Task: estimate the DFT-PBE result for TiWCu (P3m1).
Answer: mean density of states in a window of roughly ±0.4 eV centred on E$_F$ 1.093 states/eV per atom

Q: What does DFT-r2SCAN give for vanadium at the Mo position in MoAlB (C2/c) (1 in every 10 substituted)?
A: The mean density of states in a window of roughly ±0.4 eV centred on E$_F$ is 0.211 states/eV per atom.

Task: estimate the DFT-PBEsol result for TaNbC$_2$ (Pmma).
Answer: mean density of states in a window of roughly ±0.4 eV centred on E$_F$ 0.409 states/eV per atom

Q: What does DFT-PBEsol give for Cu at the Co position (CuCo) in cobalt triphosphide skutterudite (1 in every 8 substituted)?
A: The mean density of states in a window of roughly ±0.4 eV centred on E$_F$ is 0.205 states/eV per atom.

Q: What does DFT (LDA) give for Pd5NiTe6 (P-3m1)?
A: The mean density of states in a window of roughly ±0.4 eV centred on E$_F$ is 0.583 states/eV per atom.

Q: What does DFT-PBE give for neutral C on the N site (CN) in TaNbCN (P3m1) (supercell size: 36 atoms)?
A: The mean density of states in a window of roughly ±0.4 eV centred on E$_F$ is 0.427 states/eV per atom.

Q: What does DFT-r2SCAN give for iridium oxide (IrO$_2$) (Pa-3)?
A: The mean density of states in a window of roughly ±0.4 eV centred on E$_F$ is 0.620 states/eV per atom.

Task: estimate the DFT-PBEsol result for Hf substituting for Ac in Ac3In (P63/mmc) (1 in 18).
Answer: mean density of states in a window of roughly ±0.4 eV centred on E$_F$ 1.139 states/eV per atom

Task: estimate the DFT-PBE result for the neutral Ge vacancy (VGe) (next to 1 Si and 3 Sn) in SnSi$_2$Ge$_3$ (P3m1) (supercell size: 24 atoms).
Answer: mean density of states in a window of roughly ±0.4 eV centred on E$_F$ 0.234 states/eV per atom

Task: estimate the r²SCAN+rVV10 result for Fe substituting for Ni (site 1 of 3) in Pt2Ni5 (R-3m) (20% Fe).
Answer: mean density of states in a window of roughly ±0.4 eV centred on E$_F$ 0.898 states/eV per atom, electron spin polarization in an energy window around E$_F$ -64.99 %, total spin moment per cell 6.519 Bohr magnetons and max. atomic spin moment m$_s$ 3.018 Bohr magnetons

Task: estimate the DFT-r2SCAN result for NbMoS$_4$ (P-6m2) (with +3% equibiaxial strain applied parallel to (0001)).
Answer: mean density of states in a window of roughly ±0.4 eV centred on E$_F$ 0.366 states/eV per atom

Q: What does r²SCAN+rVV10 give for Ti$_2$NbVN$_4$ (Pmmm)?
A: The mean density of states in a window of roughly ±0.4 eV centred on E$_F$ is 0.554 states/eV per atom.

Task: estimate the DFT (LDA) result for MoVS$_4$ (P-6m2).
Answer: mean density of states in a window of roughly ±0.4 eV centred on E$_F$ 0.400 states/eV per atom and max. atomic spin moment m$_s$ 0.000 Bohr magnetons

Task: estimate the DFT-r2SCAN result for PbSi$_2$Ge$_3$ (Cm).
Answer: mean density of states in a window of roughly ±0.4 eV centred on E$_F$ 0.082 states/eV per atom

Q: What does DFT (LDA) give for Pb at the Al position (PbAl) (next to 3 Al and 11 Li) in Li$_5$Al$_4$ (C2/m) (1 in every 32 substituted)?
A: The mean density of states in a window of roughly ±0.4 eV centred on E$_F$ is 0.164 states/eV per atom.

Task: estimate the DFT (LDA) result for MgCdCu$_2$O$_4$ (Pm).
Answer: mean density of states in a window of roughly ±0.4 eV centred on E$_F$ 0.620 states/eV per atom, electron spin polarization in an energy window around E$_F$ -15.73 % and max. atomic spin moment m$_s$ 0.262 Bohr magnetons

Q: What does DFT-PBEsol give for a 2D sheet of TaNb$_3$C$_2$S$_4$?
A: The mean density of states in a window of roughly ±0.4 eV centred on E$_F$ is 0.263 states/eV per atom and the mixing enthalpy ΔH$_{mix}$ with respect to Nb$_2$CS$_2$ and Ta$_2$CS$_2$ in the same 2D structure is -1.935 meV/atom.

Q: What does DFT-PBE give for neutral Ni on the P site (NiP) (next to 6 Fe and 3 Ni) in FeNiP (P-62m) (supercell size: 27 atoms)?
A: The mean density of states in a window of roughly ±0.4 eV centred on E$_F$ is 0.774 states/eV per atom, the electron spin polarization in an energy window around E$_F$ is -49.17 %, the total spin moment per cell is 15.01 Bohr magnetons and the max. atomic spin moment m$_s$ is 2.210 Bohr magnetons.

Q: What does DFT-PBEsol give for Mn at the Ta position (MnTa) in TaNbCr$_4$ (F-43m) (1 in every 4 substituted)?
A: The mean density of states in a window of roughly ±0.4 eV centred on E$_F$ is 0.982 states/eV per atom, the electron spin polarization in an energy window around E$_F$ is 5.25 %, the total spin moment per cell is 4.179 Bohr magnetons and the max. atomic spin moment m$_s$ is 2.995 Bohr magnetons.

Task: estimate the r²SCAN+D3(BJ) result for the neutral In vacancy (VIn) in Ag$_6$InSn (P4/mmm) (supercell size: 32 atoms).
Answer: mean density of states in a window of roughly ±0.4 eV centred on E$_F$ 0.310 states/eV per atom

Task: estimate the DFT-PBEsol result for NbSi$_2$C$_3$ (I-4m2).
Answer: mean density of states in a window of roughly ±0.4 eV centred on E$_F$ 0.376 states/eV per atom

Q: What does revTPSS give for BaFe$_2$Al$_9$ (P6/mmm)?
A: The mean density of states in a window of roughly ±0.4 eV centred on E$_F$ is 0.593 states/eV per atom.

Task: estimate the DFT (LDA) result for tellurium (Te) (P4/mmm).
Answer: mean density of states in a window of roughly ±0.4 eV centred on E$_F$ 0.572 states/eV per atom

Task: estimate the DFT-PBEsol result for O substituting for N (site 3 of 4) in Ta5NbN6 (Pmm2) (1 in 12).
Answer: mean density of states in a window of roughly ±0.4 eV centred on E$_F$ 0.139 states/eV per atom